At the r²SCAN+rVV10 level, PtNi3S6 (R32) shows a ΔEf of -0.44 eV/atom.